DFT results

outward diffusion of B at the stepped Mo(321) surface, 1.8 B atoms/nm², from its most stable site up to 2.15 Å deep to that on the surface
functional: rev-vdW-DF2 + harmonic transition-state theory
remark: not checked against measurements
log10 of the rate constant in s⁻¹ (200 °C): 1.5
log10 of the rate constant in s⁻¹ (300 °C): 3.5
log10 of the rate constant in s⁻¹ (400 °C): 5.0

V_O defect in amorphous In-Zn oxide, In/Zn = 2/1, mean across samples
functional: r2SCAN
remark: a learned potential made the glass; not checked against measurements
long-range migration barrier from the deepest site (charge +2): 1.12 eV

bare Si(001)-2×1 surface, reaction SiH2Cl2(g) → SiHCl2* + H* (dissociative adsorption) at the two atoms of one dimer (bare Si and bare Si), periodic surface cell, 2.36 nm²
functional: HSE06-D3(BJ)//r2SCAN+rVV10
remark: r2SCAN+rVV10 missed its lab check on barriers
activation barrier (from the adsorbed state): 0.15 eV
transition-state energy (relative to the separated reactants): -0.39 eV
reverse barrier: 2.12 eV
overall barrier (largest rise from any state to a later one): 0.15 eV

clean TiN(100), reaction Ru(EtCp)(dmpd) → Ru(EtCp)* + dmpd* (Ru(EtCp)(dmpd) = (2,4-dimethylpentadienyl)(ethylcyclopentadienyl)ruthenium) at a full inhibitor layer of aniline (bound by aniline → C6H6N* + ½ H2; 4.5 per nm²), 1.78 nm² surface unit cell, gas-phase pressure of 10 Pa
functional: transition-state theory on r2SCAN+rVV10
remark: not checked against measurements; a surface atom is drawn up, over an unknown barrier; from a constrained structure, not a true saddle; its electronic state is in doubt; with estimated vibrations
log10 of the prefactor of the reaction from the adsorbed state in s⁻¹ (250 °C): 13.6
log10 of the rate constant of the reaction from the adsorbed state in s⁻¹ (250 °C): -47.5